{"formula": "surface-fluorinated monoclinic HfO₂(1̄11) (F coverage: 18.3 atoms/nm²)", "case": "reaction HfBr3* + F* + SiBr4(g) → HfBr4* + SiFBr3(g) at a top Hf atom (originally bonded to 6 F; already out on the surface, 6.3 Å from its lattice site), with surface reconstruction, 1.31 nm² surface cell", "xc": "ωB97M-V//r2SCAN+rVV10", "remark": "not checked against measurements; a state may be metastable; the surface has many rebuilt forms, and lower ones may exist; the surface is metastable, as it has a lower form", "reaction energy of the ligand's uptake [eV]": -0.03}
{"formula": "α-AlF₃(011̄2) with a single AlF₃ ad-unit", "case": "reaction Al* + THF(g) → Al(THF)* at the added Al atom (originally bonded to 5 F), cell area 1.92 nm²", "xc": "HSE06-D3(BJ)//r2SCAN+rVV10", "remark": "not checked against measurements; a state may be metastable", "reaction energy of the ligand's uptake [eV]": -0.97}
{"formula": "clean (0001)-oriented α-Al₂O₃ slab", "case": "reaction AlCl3* + TMEDA(g) → AlCl3(TMEDA)* (TMEDA = tetramethylethylenediamine) at a top Al atom (originally bonded to 3 O), cell area 1.37 nm²", "xc": "rev-vdW-DF2//r2SCAN+rVV10", "remark": "not checked against measurements; a state may be metastable", "reaction energy of the ligand's uptake [eV]": 0.30}
{"formula": "HfF₄(100) with one added HfF₄ unit", "case": "reaction HfI* + F* + HI(g) → HfI2* + HF(g) at the added Hf atom (originally bonded to 6 F), cell area 1.52 nm²", "xc": "RPBE//r2SCAN+rVV10", "remark": "not checked against measurements", "reaction energy of the ligand's uptake [eV]": 0.55}
{"formula": "fivefold-coordinated site on GaF₃(011̄2)", "case": "reaction Ga(C2H5)* + F* + C2H6(g) → Ga(C2H5)2* + HF(g) at a top Ga atom (originally bonded to 5 F), cell area 2.01 nm²", "xc": "rev-vdW-DF2//r2SCAN+rVV10", "remark": "not checked against measurements; a state may be metastable", "reaction energy of the ligand's uptake [eV]": 1.80}